Crystal  Space group  Functional  Formation energy [eV per atom]
HgIn2Te3Se  Cm  PET-OMAD-S (machine-learned potential)  -0.30